DFT results

α-cristobalite SiO2(101) surface with 4.9 single silanol groups per nm², band of the C-H stretch of CH bonded to two C and Hf (5 modes per cell) at the reacting site before the step O-Hf(C5H5)(NMe2)2* → O-HfH(C5H5)(NMe2)* + MeN=CH2 (earlier: HfCp(NMe2)3 binds at O-H and loses NMe2 as HNMe2), 1.6 nm² cell by r²SCAN+rVV10 => d_avg of the bonds involved in the stretching mode 1.081 Å, Cartesian spring constant between the bonded atoms along the internuclear axis 33.6 eV/Å²
H/Si(110) (H-capped everywhere but the reacting site), band of the Si-H stretch of SiH bonded to three Si (one mode per cell) at the reacting site after the step SiH4(g) → SiH3* + H* (at two bonded surface atoms (bare Si and bare Si)), 1.3 nm² cell by PBEsol (remark: the product may have lower forms) => d_avg of the bonds involved in the stretching mode 1.510 Å
β-Si3N4(0001) with 6.0 NH2 and 6.0 NH per nm², band of the antisymmetric N-H stretch of weakly hydrogen-bonded NH2 bonded to Si (2 modes per cell) at the reacting site before the step N-H* + SiMe2(NMe2)2 → N-SiMe(NMe2)2* + CH4, 1.5 nm² cell by r²SCAN+rVV10 => d_avg of the bonds involved in the stretching mode 1.011 Å, Cartesian spring constant between the bonded atoms along the internuclear axis 41.9 eV/Å², d(H···N) 2.24 Å